Simulation summary

Within r²SCAN, orthorhombic K3NbSe2Te2 (Fmm2) is found to have a CBM effective mass of 1.03 m_e.
Within PET-OMat-S (machine-learned potential), tetragonal ordered YAs0.125P0.375Sb0.5 (I4/mmm) is found to have a heat of formation of -1.3 eV per atom.
Sc4AuCu2Ga (R-3m) was studied in HSE, where its average volume per atom equals 18 Å³ per atom.
Within GGA-PBEsol, monoclinic SnCd5Se5Te (P2/m) (at 3 GPa) is found to have a calculated band-gap energy of 0.0 eV.
In3Al2P5 (C2/m) (-1.2% biaxial strain in the (001) plane) was studied in r²SCAN, where its average volume per atom equals 19 Å³ per atom.
Within GGA-PBEsol, cubic HfZrIr6B (hafnium zirconium iridium boride) (F-43m) (-1.5% biaxial strain in the (001) plane) is found to have an average volume per atom of 14 Å³ per atom.
monoclinic SrSn2NiF8 (strontium tin nickel fluoride) (P2/m) (on the lattice of SrCo2NiF8) was studied in HISS, where its magnetic moment per atom equals 0.2 μB/atom.
rhombohedral Zn3Al2S5Se (R3) was studied in GGA-PBEsol, where its average volume per atom equals 21 Å³ per atom.